Calculated properties

CsScS2 (space group R-3m) by DFT-PBEsol -> harmonic average of the effective mass of holes over crystal directions 0.486 m_e, shear modulus (VRH average) 31.37 GPa, Hill-averaged Young's modulus 78.06 GPa, elastic modulus C11 90.96 GPa, elastic modulus C12 26.27 GPa
RbInS2 (space group R-3m) by AM05 -> harmonic average of the effective mass of holes over crystal directions 0.689 m_e
MgCd3Hg2Te6 (space group P3m1) by DFT-r2SCAN -> harmonic average of the effective mass of holes over crystal directions 0.154 m_e
BeAg2TiSe4 (space group I-4) by DFT-PBEsol (remark: doubtful) -> harmonic average of the effective mass of holes over crystal directions 1.103 m_e
Mg5VO6 (space group C2/m) by PBEsol+SOC -> harmonic average of the effective mass of holes over crystal directions 4.867 m_e, largest local magnetic moment (spin contribution) 2.542 μB, maximum on-site orbital magnetic moment (absolute value) 0.031 μB
Ba4P2FBr (space group P2/m) by rev-vdW-DF2 (remark: doubtful) -> harmonic average of the effective mass of holes over crystal directions 1.965 m_e
ZnAlGaSe2STe (space group P1) by DFT-PBEsol -> harmonic average of the effective mass of holes over crystal directions 0.308 m_e, shear modulus (VRH average) 24.39 GPa, Hill-averaged Young's modulus 61.20 GPa, Poisson's ratio ν_H in the Hill approximation 0.255, longitudinal sound velocity v_l (polycrystalline) 3.986 km/s
K2WO2F4 (space group C2/m) by optB88-vdW (remark: doubtful) -> harmonic average of the effective mass of holes over crystal directions 5.744 m_e
PbHgSeTe (space group P3m1) by DFT-HSE06 (remark: doubtful: the gap is so narrow that the bands may be inverted) -> harmonic average of the effective mass of holes over crystal directions 0.235 m_e
Ba2PtH4 (space group I4/mmm) by BLYP+D3(BJ)-ATM -> harmonic average of the effective mass of holes over crystal directions 1.136 m_e, shear modulus (VRH average) 13.33 GPa, Hill-averaged Young's modulus 35.77 GPa, elastic modulus C11 74.40 GPa, elastic modulus C12 21.12 GPa
Sr3Bi2Se4Te2 (space group R-3m) by r2SCAN+D3(BJ) -> harmonic average of the effective mass of holes over crystal directions 0.723 m_e
Ge5SSe3Te (space group R3m) by DFT (LDA) (remark: doubtful: it relaxed to a cell whose proportions differ from the given one's by over 8%) -> harmonic average of the effective mass of holes over crystal directions 0.105 m_e
BAl2As2Sb (space group Pm) by DFT-PBEsol -> harmonic average of the effective mass of holes over crystal directions 0.216 m_e, shear modulus (VRH average) 48.15 GPa, Hill-averaged Young's modulus 120.0 GPa, Poisson's ratio ν_H in the Hill approximation 0.246, theoretical Vickers hardness (H_v, empirical model) 7.271 GPa
chalcopyrite ZnSiN2 by DFT-r2SCAN -> harmonic average of the effective mass of holes over crystal directions 1.182 m_e
AgZn2GaTe4 (space group I-42m) by DFT-r2SCAN -> harmonic average of the effective mass of holes over crystal directions 0.245 m_e
AgAuPbO2 (space group C2/c) by BEEF-vdW -> harmonic average of the effective mass of holes over crystal directions 0.689 m_e
Sr3ZnO4 (space group Cmmm) by DFT-PBEsol (remark: doubtful) -> harmonic average of the effective mass of holes over crystal directions 1.130 m_e
Cs2Al2N2S (space group C2/m) by DFT-PBEsol (remark: doubtful) -> harmonic average of the effective mass of holes over crystal directions 0.932 m_e
RbLiNa2SeS (space group Imm2) by r2SCAN+SOC -> harmonic average of the effective mass of holes over crystal directions 0.930 m_e
Sc4InN5 (space group I4/m) by DFT-r2SCAN -> harmonic average of the effective mass of holes over crystal directions 0.452 m_e, shear modulus (VRH average) 145.3 GPa, Hill-averaged Young's modulus 352.9 GPa, elastic modulus C11 381.6 GPa, elastic modulus C12 111.8 GPa
BaSrI2Br2 (space group Pmn21) by r2SCAN+D3(BJ) -> harmonic average of the effective mass of holes over crystal directions 0.921 m_e
LiIn3As2Te2 (space group P-4m2) by DFT-r2SCAN -> harmonic average of the effective mass of holes over crystal directions 0.214 m_e
Au3Al2GaSe6 (space group C2/m) by DFT-r2SCAN (remark: doubtful) -> harmonic average of the effective mass of holes over crystal directions 0.498 m_e
Ga2Al4P3As3 (space group Pmm2) by DFT-r2SCAN -> harmonic average of the effective mass of holes over crystal directions 0.290 m_e
Th4N4BrF3 (space group I4mm) by DFT-PBEsol -> harmonic average of the effective mass of holes over crystal directions 1.111 m_e
Zn4SbPN6 (space group Cm) by DFT-PBEsol -> harmonic average of the effective mass of holes over crystal directions 0.849 m_e, shear modulus (VRH average) 77.91 GPa, Hill-averaged Young's modulus 201.7 GPa, Poisson's ratio ν_H in the Hill approximation 0.294, longitudinal sound velocity v_l (polycrystalline) 6.697 km/s
BiAs2PS6 (space group Pm) by rVV10 (remark: doubtful: two programs disagree under rVV10) -> harmonic average of the effective mass of holes over crystal directions 1.469 m_e
HgZn3S3Se (space group P3m1) by HLE16 -> harmonic average of the effective mass of holes over crystal directions 0.653 m_e
KGaGeSeS3 (space group P1) by DFT-HSE06 -> harmonic average of the effective mass of holes over crystal directions 2.067 m_e, shear modulus (VRH average) 13.18 GPa, Hill-averaged Young's modulus 33.30 GPa, highest zone-center phonon frequency of the computed cell 393.6 cm⁻¹, energy relative to the composition-weighted average of KGaGeS4 and KGaGeSe4 in their I-4 forms 2.849 meV/atom, Poisson's ratio ν_H in the Hill approximation 0.264
SrCa2O3 (space group P-3m1) by SOGGA11 -> harmonic average of the effective mass of holes over crystal directions 0.922 m_e, shear modulus (VRH average) 56.40 GPa, Hill-averaged Young's modulus 136.7 GPa, elastic modulus C11 155.1 GPa, elastic modulus C12 43.25 GPa
MgHg2Cl6 (space group C2/m) by r2SCAN+D3(BJ) (remark: doubtful) -> harmonic average of the effective mass of holes over crystal directions 2.217 m_e
Ca6SSe5 (space group C2/m) by HLE17 -> harmonic average of the effective mass of holes over crystal directions 0.537 m_e